Task: estimate the DFT-r2SCAN result for SnGe4S2Se3 (R3m) (remark: doubtful: it relaxed to a cell whose proportions differ from the given one's by over 8%).
Answer: computed lowest direct band-gap energy E_dir 0.561 eV

Q: What does PET-OMAD-S (machine-learned potential) give for AlB2-type YB2 (P6/mmm)?
A: The formation enthalpy is -0.63 eV atom⁻¹.

Task: estimate the r2SCAN+rVV10 result for Mg3Ge2ZnO6 (No. 6).
Answer: softest optical mode frequency at q = 0 (negative if unstable) -230.9 1/cm

Q: What does PET-OMat-S (machine-learned potential) give for SrPdNi4 (No. 187)?
A: The Hill shear modulus is 51.51 GPa, the VRH Young's modulus is 133.5 GPa, the c11 is 157.6 GPa, the c12 is 68.97 GPa, the c13 is 80.98 GPa and the c33 is 216.8 GPa.